compound, space group, functional, result
PrCdSb₂, "P4/nmm, no. 129", r2SCAN+rVV10, volume 27 Å³/atom
ZrFe2Ir5, I4/mmm, GGA-PBE, net magnetic moment 0.0 μB/atom